First-principles data

With r²SCAN+rVV10, we obtain for trigonal VSnS2Se2 in P-3m1, trigonal a min. optical phonon freq. at Γ (imag. as negative) of 26.88 cm-1.

With HSE06, we obtain for HgSc2Se2Te2 in C2 (on the lattice of HgGa2Se2Te2) a min. optical phonon freq. at Γ (imag. as negative) of 25.59 cm-1.